HfZr$_3$O (No. 166) was studied in GGA-PBEsol, where its density of states within about 0.4 eV of the Fermi level equals 0.821 states/eV per atom.
LaNiCu$_2$ (No. 194) was studied in rSCAN, where its density of states within about 0.4 eV of the Fermi level equals 0.667 states/eV per atom.